First-principles data

At the r2SCAN (our DFT code, on VASP's structure, k points: 4) level, As substituting for Si in plane 4 (site 1, 4 Si neighbors) at the a-Ti$_{0.50}$Si$_{0.50}$/Si interface, sample 3 shows a segregation energy with respect to a bulk site of -0.13 eV and a shift in the Schottky barrier for electrons of -0.247 eV.

At the r2SCAN (our DFT code, on VASP's structure, force limit: 0.01) level, P for Si in the film (site 2, with 2 Ti and 4 Si as neighbours) at a contact of amorphous Ti0.50Si0.50 on Si, sample 8 shows a segregation energy with respect to a bulk site of -0.27 eV and a shift in the Schottky barrier for electrons of -0.079 eV.

According to HSE06 (VASP, unrelaxed), substitutional Al on Si site 1 (1 Ge and 3 Si neighbors) in layer 5 of the a-Ti$_{0.33}$(Si,Ge)0.67/Si$_{0.5}$Ge$_{0.5}$ interface (sample 4) has a segregation energy with respect to a bulk site of -0.4 eV and a shift in the Schottky barrier for electrons of 1.12 eV.

According to r2SCAN (VASP, relaxed, k points: 4, spin orbit: False), an atom of antimony inserted among 4 Ti and 5 Si neighbours in a void of the amorphous Ti$_{0.50}$Si$_{0.50}$ contact film on Si (sample no. 23, site no. 1) has a segregation energy with respect to a bulk site of -0.92 eV, a shift in the Schottky barrier for electrons of -0.055 eV and a ΔV (doped − undoped) of 15.3 Å^3.